Relaxed structures from a DFT study of Ni at the Σ19 (331)[1-10] symmetric tilt grain boundary in fcc Cu

They can include metastable forms and reference structures, such as a clean host or a free molecule. Learned potentials proposed many of the starting structures, and made any amorphous part.

A periodic cell (Cu223Ni), relaxed in r2SCAN with the first 40 atoms held:
224
Lattice="10.1135 0 0 5.0567 11.0209 0 0 0 23.4153" pbc="T T T"
Cu 6.321 10.588 0.041
Cu 8.849 10.588 0.041
Cu 11.377 10.588 0.041
Cu 13.906 10.588 0.041
Cu 3.793 7.366 0.924
Cu 6.321 7.366 0.924
Cu 8.849 7.366 0.924
Cu 11.377 7.366 0.924
Cu 2.528 1.456 1.102
Cu 5.057 1.456 1.102
Cu 7.585 1.456 1.102
Cu 10.113 1.456 1.102
Cu 3.793 3.481 1.735
Cu 6.321 3.481 1.735
Cu 8.849 3.481 1.735
Cu 11.377 3.481 1.735
Cu 5.057 9.271 1.764
Cu 7.585 9.271 1.764
Cu 10.113 9.271 1.764
Cu 12.641 9.271 1.764
Cu 2.528 3.761 21.651
Cu 5.057 3.761 21.651
Cu 7.585 3.761 21.651
Cu 10.113 3.761 21.651
Cu 6.321 8.992 21.681
Cu 8.849 8.992 21.681
Cu 11.377 8.992 21.681
Cu 13.906 8.992 21.681
Cu 5.057 6.966 22.313
Cu 7.585 6.966 22.313
Cu 10.113 6.966 22.313
Cu 12.641 6.966 22.313
Cu 1.264 1.856 22.492
Cu 3.793 1.856 22.492
Cu 6.321 1.856 22.492
Cu 8.849 1.856 22.492
Cu 3.793 5.078 23.374
Cu 6.321 5.078 23.374
Cu 8.849 5.078 23.374
Cu 11.377 5.078 23.374
Cu 5.056 5.63 2.312
Cu 7.585 5.629 2.312
Cu 10.112 5.629 2.314
Cu 12.641 5.629 2.312
Cu 1.263 0.129 2.718
Cu 3.791 0.129 2.718
Cu 6.319 0.129 2.718
Cu 8.848 0.129 2.718
Cu 3.79 7.697 3.34
Cu 6.319 7.697 3.34
Cu 8.847 7.697 3.341
Cu 11.375 7.697 3.341
Cu 2.527 2.155 3.485
Cu 5.055 2.155 3.484
Cu 7.583 2.155 3.485
Cu 10.112 2.155 3.485
Cu 3.792 4.245 4.117
Cu 6.32 4.245 4.117
Cu 8.848 4.243 4.118
Cu 11.377 4.244 4.118
Cu 5.055 9.691 4.283
Cu 7.583 9.692 4.285
Cu 10.111 9.693 4.288
Cu 12.639 9.691 4.285
Cu 5.056 6.258 4.922
Cu 7.584 6.256 4.923
Cu 10.112 6.256 4.923
Cu 12.64 6.256 4.922
Cu 1.263 0.689 5.146
Cu 3.791 0.689 5.148
Cu 6.319 0.689 5.148
Cu 8.847 0.689 5.146
Cu 2.528 2.749 5.856
Cu 7.582 2.749 5.856
Cu 5.055 2.751 5.854
Cu 10.111 2.75 5.855
Cu 3.79 8.26 5.855
Cu 6.32 8.26 5.855
Cu 8.848 8.261 5.856
Cu 11.375 8.261 5.856
Cu 3.79 4.812 6.564
Cu 6.319 4.812 6.564
Cu 8.847 4.811 6.565
Cu 11.375 4.811 6.565
Cu 5.054 10.264 6.786
Cu 7.582 10.264 6.786
Cu 10.111 10.269 6.798
Cu 12.64 10.264 6.786
Cu 5.055 6.83 7.427
Cu 7.585 6.831 7.429
Cu 10.112 6.83 7.429
Cu 12.638 6.831 7.429
Cu 1.263 1.254 7.59
Cu 3.795 1.25 7.596
Cu 6.311 1.25 7.596
Cu 8.844 1.255 7.59
Cu 2.527 3.344 8.225
Cu 5.054 3.346 8.223
Cu 7.581 3.343 8.225
Cu 10.11 3.343 8.225
Cu 6.321 8.825 8.367
Cu 8.853 8.832 8.369
Cu 11.372 8.832 8.369
Cu 13.903 8.825 8.366
Cu 3.79 5.371 8.996
Cu 6.318 5.371 8.996
Cu 8.847 5.369 8.997
Cu 11.375 5.369 8.997
Cu 5.053 10.89 9.392
Cu 7.595 10.891 9.39
Ni 10.109 10.887 9.382
Cu 12.624 10.892 9.39
Cu 5.052 7.256 9.942
Cu 7.584 7.256 9.945
Cu 10.109 7.252 9.947
Cu 12.634 7.256 9.945
Cu 1.261 2.011 9.97
Cu 3.796 2.003 9.961
Cu 6.306 2.003 9.961
Cu 8.842 2.011 9.969
Cu 2.527 4.029 10.606
Cu 5.052 4.032 10.606
Cu 7.577 4.029 10.606
Cu 10.109 4.033 10.607
Cu 6.316 9.159 10.78
Cu 8.85 9.17 10.771
Cu 11.363 9.171 10.77
Cu 13.897 9.16 10.779
Cu 3.802 0.419 11.737
Cu 6.316 0.419 11.737
Cu 3.786 5.93 11.66
Cu 6.313 5.93 11.66
Cu 8.841 5.927 11.662
Cu 11.372 5.927 11.662
Cu 1.268 0.42 11.751
Cu 8.85 0.42 11.751
Cu 8.849 3.647 12.634
Cu 11.38 3.647 12.634
Cu 3.793 3.653 12.638
Cu 6.322 3.653 12.638
Cu 5.055 9.549 12.806
Cu 7.587 9.55 12.804
Cu 10.112 9.548 12.805
Cu 12.637 9.549 12.804
Cu 3.791 7.526 13.439
Cu 6.321 7.527 13.439
Cu 8.849 7.524 13.44
Cu 11.376 7.524 13.44
Cu 2.533 1.739 13.466
Cu 5.058 1.742 13.467
Cu 7.583 1.739 13.466
Cu 10.115 1.741 13.47
Cu 2.527 5.381 14.025
Cu 5.056 5.384 14.023
Cu 7.586 5.382 14.024
Cu 10.113 5.379 14.023
Cu 6.322 10.88 14.418
Cu 8.85 10.881 14.418
Cu 11.377 10.881 14.418
Cu 13.905 10.88 14.418
Cu 3.793 3.31 15.048
Cu 6.321 3.31 15.048
Cu 8.849 3.309 15.048
Cu 11.379 3.309 15.047
Cu 5.058 8.856 15.189
Cu 7.587 8.856 15.189
Cu 10.115 8.857 15.188
Cu 12.642 8.856 15.188
Cu 3.792 6.768 15.823
Cu 6.322 6.768 15.823
Cu 8.85 6.768 15.824
Cu 11.378 6.768 15.824
Cu 2.528 1.316 15.989
Cu 5.056 1.316 15.989
Cu 7.585 1.316 15.989
Cu 10.113 1.315 15.988
Cu 2.529 4.753 16.626
Cu 5.057 4.754 16.626
Cu 7.586 4.753 16.626
Cu 10.114 4.753 16.626
Cu 6.321 10.322 16.852
Cu 8.849 10.322 16.852
Cu 11.378 10.322 16.852
Cu 13.906 10.322 16.852
Cu 1.264 2.748 17.56
Cu 3.792 2.749 17.56
Cu 6.321 2.749 17.56
Cu 8.849 2.748 17.56
Cu 5.057 8.261 17.56
Cu 7.585 8.261 17.56
Cu 10.113 8.261 17.559
Cu 12.642 8.261 17.56
Cu 3.792 6.199 18.267
Cu 6.321 6.199 18.267
Cu 8.849 6.199 18.267
Cu 11.377 6.199 18.268
Cu 2.528 0.746 18.495
Cu 5.056 0.746 18.495
Cu 7.584 0.746 18.495
Cu 10.113 0.746 18.495
Cu 2.528 4.181 19.13
Cu 5.056 4.182 19.13
Cu 7.585 4.181 19.13
Cu 10.113 4.181 19.13
Cu 6.32 9.754 19.298
Cu 8.848 9.754 19.299
Cu 11.377 9.754 19.299
Cu 13.905 9.754 19.298
Cu 5.055 7.665 19.931
Cu 7.584 7.665 19.93
Cu 10.112 7.665 19.93
Cu 12.64 7.665 19.931
Cu 1.263 2.188 20.076
Cu 3.792 2.188 20.075
Cu 6.32 2.188 20.075
Cu 8.849 2.188 20.076
Cu 3.792 5.64 20.697
Cu 6.32 5.64 20.697
Cu 8.848 5.64 20.697
Cu 11.377 5.64 20.697
Cu 2.528 0.12 21.102
Cu 5.056 0.119 21.102
Cu 7.585 0.119 21.102
Cu 10.113 0.119 21.102

A periodic cell (Cu223Ni), relaxed in r2SCAN with the first 40 atoms held:
224
Lattice="10.1135 0 0 5.0567 11.0209 0 0 0 23.4153" pbc="T T T"
Cu 6.321 10.588 0.041
Cu 8.849 10.588 0.041
Cu 11.377 10.588 0.041
Cu 13.906 10.588 0.041
Cu 3.793 7.366 0.924
Cu 6.321 7.366 0.924
Cu 8.849 7.366 0.924
Cu 11.377 7.366 0.924
Cu 2.528 1.456 1.102
Cu 5.057 1.456 1.102
Cu 7.585 1.456 1.102
Cu 10.113 1.456 1.102
Cu 3.793 3.481 1.735
Cu 6.321 3.481 1.735
Cu 8.849 3.481 1.735
Cu 11.377 3.481 1.735
Cu 5.057 9.271 1.764
Cu 7.585 9.271 1.764
Cu 10.113 9.271 1.764
Cu 12.641 9.271 1.764
Cu 2.528 3.761 21.651
Cu 5.057 3.761 21.651
Cu 7.585 3.761 21.651
Cu 10.113 3.761 21.651
Cu 6.321 8.992 21.681
Cu 8.849 8.992 21.681
Cu 11.377 8.992 21.681
Cu 13.906 8.992 21.681
Cu 5.057 6.966 22.313
Cu 7.585 6.966 22.313
Cu 10.113 6.966 22.313
Cu 12.641 6.966 22.313
Cu 1.264 1.856 22.492
Cu 3.793 1.856 22.492
Cu 6.321 1.856 22.492
Cu 8.849 1.856 22.492
Cu 3.793 5.078 23.374
Cu 6.321 5.078 23.374
Cu 8.849 5.078 23.374
Cu 11.377 5.078 23.374
Cu 5.056 5.629 2.312
Cu 7.584 5.629 2.313
Cu 10.113 5.629 2.316
Cu 12.641 5.629 2.313
Cu 1.262 0.129 2.719
Cu 3.791 0.129 2.718
Cu 6.319 0.129 2.719
Cu 8.848 0.129 2.718
Cu 3.79 7.697 3.339
Cu 6.319 7.697 3.339
Cu 8.848 7.696 3.34
Cu 11.375 7.696 3.34
Cu 2.527 2.154 3.486
Cu 5.056 2.153 3.485
Cu 7.584 2.153 3.486
Cu 10.112 2.154 3.485
Cu 3.792 4.242 4.117
Cu 6.32 4.242 4.117
Cu 8.848 4.243 4.117
Cu 11.377 4.242 4.117
Cu 5.055 9.69 4.284
Cu 7.584 9.69 4.284
Cu 10.112 9.691 4.285
Cu 12.64 9.69 4.284
Cu 5.056 6.254 4.919
Cu 7.584 6.255 4.921
Cu 10.112 6.257 4.928
Cu 12.641 6.255 4.921
Cu 1.263 0.685 5.149
Cu 3.792 0.686 5.15
Cu 6.32 0.686 5.15
Cu 8.848 0.685 5.149
Cu 2.526 2.746 5.857
Cu 5.055 2.747 5.856
Cu 7.584 2.746 5.857
Cu 10.112 2.746 5.856
Cu 3.79 8.258 5.854
Cu 6.32 8.258 5.854
Cu 8.848 8.258 5.855
Cu 11.376 8.258 5.855
Cu 3.79 4.808 6.561
Cu 6.319 4.808 6.561
Cu 8.848 4.808 6.562
Cu 11.375 4.808 6.562
Cu 5.055 10.26 6.79
Cu 7.584 10.26 6.792
Cu 10.111 10.261 6.792
Cu 12.638 10.26 6.792
Cu 5.055 6.825 7.422
Cu 7.584 6.825 7.422
Cu 10.112 6.831 7.437
Cu 12.64 6.826 7.422
Cu 1.262 1.25 7.596
Cu 8.846 1.25 7.596
Cu 3.791 1.251 7.597
Cu 6.318 1.251 7.597
Cu 2.525 3.342 8.226
Cu 5.054 3.343 8.226
Cu 7.584 3.342 8.226
Cu 10.111 3.34 8.226
Cu 6.321 8.818 8.368
Cu 8.852 8.817 8.373
Cu 11.372 8.817 8.373
Cu 13.904 8.819 8.368
Cu 3.788 5.368 8.988
Cu 6.322 5.368 8.988
Cu 8.853 5.369 8.991
Cu 11.371 5.369 8.991
Cu 5.053 10.881 9.401
Cu 7.584 10.882 9.405
Cu 10.11 10.885 9.405
Cu 12.636 10.882 9.404
Cu 5.053 7.245 9.935
Cu 7.593 7.246 9.931
Ni 10.11 7.246 9.914
Cu 12.626 7.247 9.932
Cu 1.26 2.013 9.976
Cu 3.788 2.016 9.978
Cu 6.316 2.016 9.977
Cu 8.845 2.013 9.976
Cu 2.522 4.044 10.606
Cu 5.053 4.047 10.606
Cu 7.583 4.044 10.606
Cu 10.11 4.038 10.605
Cu 6.317 9.139 10.787
Cu 8.853 9.124 10.791
Cu 11.359 9.125 10.791
Cu 13.896 9.139 10.787
Cu 8.856 5.952 11.641
Cu 11.358 5.952 11.64
Cu 1.264 0.411 11.747
Cu 3.791 0.409 11.745
Cu 6.324 0.409 11.745
Cu 8.85 0.411 11.747
Cu 3.782 5.94 11.662
Cu 6.32 5.94 11.662
Cu 3.793 3.657 12.632
Cu 6.322 3.657 12.632
Cu 8.848 3.665 12.634
Cu 11.38 3.665 12.635
Cu 5.054 9.55 12.81
Cu 7.583 9.551 12.81
Cu 10.111 9.553 12.813
Cu 12.639 9.551 12.81
Cu 3.792 7.529 13.446
Cu 6.317 7.529 13.446
Cu 8.847 7.527 13.438
Cu 11.376 7.527 13.438
Cu 2.528 1.747 13.461
Cu 5.057 1.744 13.457
Cu 7.586 1.747 13.461
Cu 10.114 1.75 13.458
Cu 2.528 5.386 14.022
Cu 5.056 5.385 14.024
Cu 7.583 5.386 14.021
Cu 10.112 5.387 14.022
Cu 6.319 10.888 14.418
Cu 8.849 10.887 14.419
Cu 11.377 10.887 14.419
Cu 13.906 10.888 14.418
Cu 3.793 3.312 15.044
Cu 6.32 3.312 15.044
Cu 8.849 3.314 15.045
Cu 11.377 3.314 15.045
Cu 5.057 8.862 15.193
Cu 7.586 8.861 15.19
Cu 10.114 8.859 15.19
Cu 12.641 8.861 15.19
Cu 3.792 6.771 15.826
Cu 6.321 6.771 15.826
Cu 8.849 6.771 15.822
Cu 11.378 6.771 15.822
Cu 2.527 1.321 15.986
Cu 5.056 1.32 15.987
Cu 7.584 1.321 15.986
Cu 10.113 1.322 15.986
Cu 2.529 4.755 16.625
Cu 5.057 4.755 16.625
Cu 7.584 4.755 16.625
Cu 10.113 4.756 16.625
Cu 6.321 10.326 16.852
Cu 8.848 10.326 16.852
Cu 11.377 10.326 16.852
Cu 13.905 10.327 16.852
Cu 1.264 2.752 17.559
Cu 3.792 2.751 17.559
Cu 6.32 2.751 17.559
Cu 8.848 2.752 17.559
Cu 5.056 8.265 17.562
Cu 7.584 8.264 17.56
Cu 10.113 8.264 17.56
Cu 12.641 8.264 17.561
Cu 3.792 6.201 18.268
Cu 6.32 6.2 18.268
Cu 8.848 6.201 18.267
Cu 11.377 6.201 18.267
Cu 2.527 0.749 18.494
Cu 5.055 0.748 18.495
Cu 7.584 0.749 18.494
Cu 10.112 0.748 18.494
Cu 2.528 4.183 19.13
Cu 5.056 4.183 19.13
Cu 7.584 4.183 19.13
Cu 10.113 4.183 19.129
Cu 6.32 9.756 19.298
Cu 8.848 9.756 19.299
Cu 11.376 9.756 19.299
Cu 13.905 9.756 19.299
Cu 5.055 7.666 19.931
Cu 7.583 7.666 19.93
Cu 10.112 7.666 19.93
Cu 12.64 7.666 19.931
Cu 1.263 2.189 20.075
Cu 3.792 2.19 20.075
Cu 6.32 2.189 20.076
Cu 8.849 2.189 20.075
Cu 3.792 5.64 20.697
Cu 6.32 5.64 20.697
Cu 8.848 5.64 20.697
Cu 11.377 5.64 20.697
Cu 2.528 0.12 21.101
Cu 5.056 0.12 21.102
Cu 7.585 0.12 21.102
Cu 10.113 0.12 21.102

A periodic cell (Cu223Ni), relaxed in r2SCAN with the first 40 atoms held:
224
Lattice="10.1135 0 0 5.0567 11.0209 0 0 0 23.4153" pbc="T T T"
Cu 6.321 10.588 0.041
Cu 8.849 10.588 0.041
Cu 11.377 10.588 0.041
Cu 13.906 10.588 0.041
Cu 3.793 7.366 0.924
Cu 6.321 7.366 0.924
Cu 8.849 7.366 0.924
Cu 11.377 7.366 0.924
Cu 2.528 1.456 1.102
Cu 5.057 1.456 1.102
Cu 7.585 1.456 1.102
Cu 10.113 1.456 1.102
Cu 3.793 3.481 1.735
Cu 6.321 3.481 1.735
Cu 8.849 3.481 1.735
Cu 11.377 3.481 1.735
Cu 5.057 9.271 1.764
Cu 7.585 9.271 1.764
Cu 10.113 9.271 1.764
Cu 12.641 9.271 1.764
Cu 2.528 3.761 21.651
Cu 5.057 3.761 21.651
Cu 7.585 3.761 21.651
Cu 10.113 3.761 21.651
Cu 6.321 8.992 21.681
Cu 8.849 8.992 21.681
Cu 11.377 8.992 21.681
Cu 13.906 8.992 21.681
Cu 5.057 6.966 22.313
Cu 7.585 6.966 22.313
Cu 10.113 6.966 22.313
Cu 12.641 6.966 22.313
Cu 1.264 1.856 22.492
Cu 3.793 1.856 22.492
Cu 6.321 1.856 22.492
Cu 8.849 1.856 22.492
Cu 3.793 5.078 23.374
Cu 6.321 5.078 23.374
Cu 8.849 5.078 23.374
Cu 11.377 5.078 23.374
Cu 5.057 5.629 2.313
Cu 7.584 5.629 2.313
Cu 10.113 5.629 2.312
Cu 12.641 5.629 2.312
Cu 1.262 0.129 2.72
Cu 3.79 0.129 2.719
Cu 6.319 0.129 2.718
Cu 8.848 0.129 2.718
Cu 3.79 7.697 3.34
Cu 6.319 7.697 3.341
Cu 8.847 7.697 3.341
Cu 11.376 7.697 3.34
Cu 2.527 2.155 3.485
Cu 5.055 2.155 3.485
Cu 7.584 2.155 3.484
Cu 10.112 2.155 3.485
Cu 3.792 4.244 4.117
Cu 6.32 4.244 4.118
Cu 8.848 4.245 4.117
Cu 11.377 4.244 4.117
Cu 5.055 9.691 4.285
Cu 7.583 9.691 4.285
Cu 10.111 9.691 4.284
Cu 12.64 9.691 4.284
Cu 5.055 6.256 4.923
Cu 7.584 6.256 4.922
Cu 10.112 6.257 4.923
Cu 12.641 6.256 4.922
Cu 3.791 0.688 5.148
Cu 6.32 0.688 5.146
Cu 8.848 0.688 5.147
Cu 1.263 0.69 5.152
Cu 5.055 2.75 5.855
Cu 7.583 2.75 5.854
Cu 2.527 2.75 5.855
Cu 10.111 2.75 5.855
Cu 3.791 8.26 5.856
Cu 6.319 8.259 5.857
Cu 8.847 8.26 5.856
Cu 11.376 8.26 5.855
Cu 3.789 4.81 6.565
Cu 6.318 4.811 6.564
Cu 8.848 4.81 6.565
Cu 11.375 4.811 6.564
Cu 5.056 10.265 6.789
Cu 7.582 10.265 6.789
Cu 10.111 10.263 6.788
Cu 12.64 10.263 6.788
Cu 5.054 6.827 7.429
Cu 7.584 6.827 7.428
Cu 10.112 6.829 7.428
Cu 12.64 6.829 7.428
Cu 1.262 1.26 7.605
Cu 3.791 1.254 7.591
Cu 6.318 1.254 7.59
Cu 8.846 1.254 7.59
Cu 2.523 3.341 8.226
Cu 5.053 3.342 8.224
Cu 7.584 3.342 8.224
Cu 10.114 3.341 8.226
Cu 6.319 8.823 8.37
Cu 8.846 8.826 8.37
Cu 11.376 8.825 8.369
Cu 13.906 8.825 8.37
Cu 3.788 5.367 8.997
Cu 6.318 5.367 8.995
Cu 8.848 5.367 8.997
Cu 11.375 5.367 8.995
Cu 5.061 10.901 9.399
Cu 7.574 10.901 9.399
Cu 10.107 10.892 9.396
Cu 12.641 10.892 9.396
Cu 5.053 7.251 9.945
Cu 7.58 7.251 9.945
Cu 10.11 7.252 9.944
Cu 12.637 7.251 9.944
Ni 1.26 2.03 9.951
Cu 3.772 2.014 9.969
Cu 6.316 2.013 9.968
Cu 8.86 2.014 9.968
Cu 2.519 4.023 10.604
Cu 5.051 4.032 10.607
Cu 7.581 4.032 10.607
Cu 10.113 4.023 10.604
Cu 6.314 9.158 10.784
Cu 8.842 9.156 10.784
Cu 11.371 9.158 10.783
Cu 13.9 9.156 10.784
Cu 1.266 0.445 11.72
Cu 3.797 0.425 11.746
Cu 8.85 0.424 11.746
Cu 3.782 5.923 11.66
Cu 6.314 5.926 11.663
Cu 8.845 5.923 11.659
Cu 11.37 5.921 11.66
Cu 6.323 0.423 11.751
Cu 3.792 3.642 12.632
Cu 6.322 3.644 12.634
Cu 8.851 3.642 12.632
Cu 11.378 3.635 12.626
Cu 5.058 9.564 12.807
Cu 7.581 9.564 12.807
Cu 10.111 9.556 12.809
Cu 12.641 9.556 12.809
Cu 3.794 7.53 13.432
Cu 6.321 7.532 13.433
Cu 8.847 7.53 13.433
Cu 11.377 7.527 13.433
Cu 2.529 1.735 13.467
Cu 5.058 1.739 13.474
Cu 7.586 1.739 13.474
Cu 10.116 1.735 13.467
Cu 2.527 5.38 14.016
Cu 5.056 5.381 14.017
Cu 7.585 5.381 14.017
Cu 10.114 5.38 14.016
Cu 6.321 10.881 14.426
Cu 8.851 10.881 14.425
Cu 11.378 10.88 14.426
Cu 13.906 10.881 14.425
Cu 3.792 3.31 15.046
Cu 6.322 3.312 15.048
Cu 8.851 3.311 15.045
Cu 11.378 3.311 15.043
Cu 5.058 8.855 15.188
Cu 7.587 8.855 15.188
Cu 10.115 8.853 15.188
Cu 12.643 8.854 15.188
Cu 3.792 6.766 15.818
Cu 6.322 6.767 15.818
Cu 8.85 6.766 15.818
Cu 11.378 6.766 15.82
Cu 2.528 1.318 15.99
Cu 5.057 1.318 15.993
Cu 7.585 1.318 15.993
Cu 10.114 1.318 15.99
Cu 2.529 4.753 16.625
Cu 5.057 4.754 16.624
Cu 7.586 4.754 16.624
Cu 10.114 4.753 16.625
Cu 6.321 10.322 16.854
Cu 8.85 10.321 16.854
Cu 11.378 10.321 16.855
Cu 13.906 10.321 16.854
Cu 1.264 2.751 17.56
Cu 3.792 2.75 17.561
Cu 6.321 2.751 17.561
Cu 8.849 2.75 17.561
Cu 5.057 8.259 17.559
Cu 7.585 8.259 17.559
Cu 10.114 8.259 17.559
Cu 12.641 8.259 17.559
Cu 3.792 6.199 18.266
Cu 6.321 6.198 18.265
Cu 8.849 6.199 18.266
Cu 11.377 6.198 18.266
Cu 2.528 0.746 18.495
Cu 5.056 0.746 18.497
Cu 7.585 0.746 18.497
Cu 10.113 0.747 18.495
Cu 2.528 4.182 19.131
Cu 5.056 4.182 19.13
Cu 7.585 4.182 19.13
Cu 10.113 4.182 19.131
Cu 6.32 9.754 19.298
Cu 8.848 9.753 19.299
Cu 11.377 9.754 19.299
Cu 13.905 9.753 19.299
Cu 5.055 7.665 19.93
Cu 7.583 7.665 19.93
Cu 10.112 7.665 19.93
Cu 12.64 7.665 19.93
Cu 1.264 2.188 20.075
Cu 3.792 2.189 20.076
Cu 6.321 2.189 20.076
Cu 8.849 2.189 20.076
Cu 3.792 5.64 20.697
Cu 6.32 5.64 20.697
Cu 8.848 5.64 20.697
Cu 11.377 5.64 20.697
Cu 2.528 0.119 21.101
Cu 5.056 0.119 21.102
Cu 7.585 0.119 21.102
Cu 10.113 0.119 21.101

A slab (Cu223Ni), relaxed in r2SCAN with the first 40 atoms held:
224
Lattice="10.1135 0 0 5.0567 11.0209 0 0 0 35.09" pbc="T T F"
Cu 2.552 3.727 16.193
Cu 5.08 3.727 16.193
Cu 7.609 3.727 16.193
Cu 10.136 3.727 16.193
Cu 6.344 9.017 16.222
Cu 8.873 9.017 16.222
Cu 11.401 9.017 16.222
Cu 13.929 9.017 16.222
Cu 5.08 7.002 16.866
Cu 7.609 7.002 16.866
Cu 10.136 7.002 16.866
Cu 12.665 7.002 16.866
Cu 1.288 1.802 16.977
Cu 3.816 1.802 16.977
Cu 6.344 1.802 16.977
Cu 8.873 1.802 16.977
Cu 3.816 5.092 17.889
Cu 6.344 5.092 17.889
Cu 8.873 5.092 17.889
Cu 11.401 5.092 17.889
Cu 6.344 10.6 18.014
Cu 8.873 10.6 18.014
Cu 11.401 10.6 18.014
Cu 13.929 10.6 18.014
Cu 3.816 7.354 18.901
Cu 6.344 7.354 18.901
Cu 8.873 7.354 18.901
Cu 11.401 7.354 18.901
Cu 2.552 1.525 19.023
Cu 5.08 1.525 19.023
Cu 7.609 1.525 19.023
Cu 10.136 1.525 19.023
Cu 3.816 3.534 19.698
Cu 6.344 3.534 19.698
Cu 8.873 3.534 19.698
Cu 11.401 3.534 19.698
Cu 5.08 9.261 19.727
Cu 7.609 9.261 19.727
Cu 10.136 9.261 19.727
Cu 12.665 9.261 19.727
Cu 1.286 0.405 6.478
Cu 3.82 0.402 6.49
Cu 6.354 0.406 6.478
Cu 8.876 0.405 6.474
Cu 5.085 5.927 6.48
Cu 7.611 5.927 6.479
Cu 10.142 5.927 6.479
Cu 12.669 5.927 6.48
Cu 3.82 3.905 7.175
Cu 6.346 3.904 7.173
Cu 8.877 3.907 7.168
Cu 11.408 3.904 7.173
Cu 5.085 9.421 7.186
Cu 7.616 9.427 7.204
Cu 10.136 9.427 7.204
Cu 12.667 9.421 7.186
Cu 2.559 1.902 7.964
Cu 5.078 1.902 7.964
Cu 7.611 1.911 7.953
Cu 10.14 1.911 7.953
Cu 3.818 7.434 7.971
Cu 6.348 7.434 7.97
Cu 8.875 7.428 7.971
Cu 11.403 7.434 7.969
Cu 2.554 5.363 8.83
Cu 5.082 5.363 8.83
Cu 7.611 5.362 8.829
Cu 10.138 5.363 8.829
Cu 6.357 10.881 8.845
Ni 8.874 10.88 8.83
Cu 11.391 10.881 8.845
Cu 13.931 10.88 8.841
Cu 3.817 3.308 9.624
Cu 6.344 3.306 9.621
Cu 8.874 3.306 9.62
Cu 11.404 3.306 9.621
Cu 5.084 8.853 9.647
Cu 7.616 8.86 9.647
Cu 10.131 8.859 9.647
Cu 12.664 8.853 9.647
Cu 3.818 6.824 10.446
Cu 6.348 6.824 10.445
Cu 8.874 6.823 10.446
Cu 11.401 6.824 10.445
Cu 2.56 1.288 10.454
Cu 5.074 1.288 10.454
Cu 7.608 1.292 10.459
Cu 10.14 1.292 10.46
Cu 2.553 4.757 11.244
Cu 5.081 4.757 11.244
Cu 7.61 4.756 11.242
Cu 10.138 4.756 11.242
Cu 6.346 10.308 11.306
Cu 8.874 10.313 11.289
Cu 11.403 10.308 11.307
Cu 13.931 10.308 11.305
Cu 1.291 2.718 12.087
Cu 3.817 2.718 12.088
Cu 6.344 2.718 12.087
Cu 8.874 2.719 12.088
Cu 5.082 8.291 12.1
Cu 7.611 8.292 12.099
Cu 10.137 8.293 12.099
Cu 12.666 8.291 12.1
Cu 3.817 6.22 12.859
Cu 6.345 6.218 12.859
Cu 8.873 6.218 12.859
Cu 11.401 6.218 12.858
Cu 2.553 0.714 12.972
Cu 5.081 0.714 12.972
Cu 7.609 0.715 12.972
Cu 10.138 0.715 12.972
Cu 2.554 4.17 13.688
Cu 5.081 4.17 13.688
Cu 7.61 4.17 13.688
Cu 10.139 4.169 13.689
Cu 6.346 9.75 13.807
Cu 8.874 9.751 13.802
Cu 11.402 9.751 13.807
Cu 13.931 9.751 13.808
Cu 5.083 7.679 14.487
Cu 7.612 7.679 14.487
Cu 10.14 7.679 14.487
Cu 12.668 7.679 14.488
Cu 1.291 2.159 14.575
Cu 3.819 2.158 14.575
Cu 6.347 2.159 14.575
Cu 8.876 2.158 14.575
Cu 3.818 5.635 15.271
Cu 6.346 5.635 15.271
Cu 8.875 5.635 15.271
Cu 11.403 5.635 15.271
Cu 2.553 0.102 15.592
Cu 5.081 0.102 15.592
Cu 7.609 0.103 15.591
Cu 10.138 0.102 15.591
Cu 5.08 5.649 20.298
Cu 7.609 5.649 20.299
Cu 10.137 5.649 20.298
Cu 12.665 5.649 20.298
Cu 1.288 0.157 20.624
Cu 3.817 0.157 20.624
Cu 6.345 0.157 20.624
Cu 8.874 0.157 20.624
Cu 3.814 7.695 21.319
Cu 6.343 7.695 21.319
Cu 8.871 7.695 21.319
Cu 11.399 7.695 21.319
Cu 2.551 2.192 21.416
Cu 5.08 2.192 21.416
Cu 7.608 2.192 21.416
Cu 10.136 2.192 21.416
Cu 3.814 4.269 22.094
Cu 6.342 4.269 22.094
Cu 8.871 4.269 22.095
Cu 11.399 4.269 22.095
Cu 5.078 9.71 22.215
Cu 7.607 9.71 22.215
Cu 10.135 9.71 22.215
Cu 12.663 9.71 22.215
Cu 5.078 6.257 22.92
Cu 7.607 6.257 22.92
Cu 10.135 6.257 22.92
Cu 12.663 6.257 22.92
Cu 1.286 0.733 23.041
Cu 3.814 0.733 23.041
Cu 6.343 0.733 23.041
Cu 8.871 0.733 23.041
Cu 2.551 2.804 23.803
Cu 5.08 2.804 23.803
Cu 7.608 2.804 23.803
Cu 10.137 2.803 23.804
Cu 3.815 8.259 23.814
Cu 6.344 8.259 23.814
Cu 8.872 8.259 23.814
Cu 11.4 8.259 23.814
Cu 3.815 4.83 24.586
Cu 6.343 4.83 24.587
Cu 8.871 4.83 24.587
Cu 11.4 4.83 24.587
Cu 5.079 10.301 24.664
Cu 7.607 10.301 24.664
Cu 10.136 10.301 24.664
Cu 12.664 10.301 24.665
Cu 5.08 6.823 25.435
Cu 7.608 6.823 25.435
Cu 10.136 6.823 25.436
Cu 12.665 6.823 25.435
Cu 1.287 1.327 25.457
Cu 3.816 1.327 25.457
Cu 6.344 1.327 25.457
Cu 8.872 1.327 25.457
Cu 2.551 3.383 26.228
Cu 5.079 3.383 26.228
Cu 7.607 3.383 26.228
Cu 10.136 3.383 26.228
Cu 6.344 8.855 26.263
Cu 8.872 8.855 26.263
Cu 11.4 8.855 26.263
Cu 13.929 8.855 26.263
Cu 3.815 5.426 27.103
Cu 6.344 5.426 27.103
Cu 8.872 5.426 27.103
Cu 11.4 5.426 27.103
Cu 5.08 10.936 27.141
Cu 7.609 10.936 27.141
Cu 10.137 10.936 27.141
Cu 12.665 10.936 27.141
Cu 1.287 1.922 27.894
Cu 3.816 1.922 27.894
Cu 6.344 1.922 27.894
Cu 8.873 1.922 27.894
Cu 5.08 7.402 27.911
Cu 7.609 7.402 27.911
Cu 10.137 7.402 27.911
Cu 12.665 7.402 27.911
Cu 2.552 3.932 28.594
Cu 5.08 3.932 28.594
Cu 7.609 3.932 28.594
Cu 10.137 3.932 28.594
Cu 6.346 9.417 28.613
Cu 8.874 9.417 28.613
Cu 11.402 9.417 28.613
Cu 13.931 9.417 28.613
